[Zn(NO3)3(H2O)3]⁻(aq), octahedral, singlet, ligand bound by 3 O; ligand, in any protonation state: nitrate; ωB97M-V/SMD//B3LYP-D4 with no outer waters; Wiberg bond order from Zn to the ligand's O 0.10; Wiberg bond order from Zn to water 0.12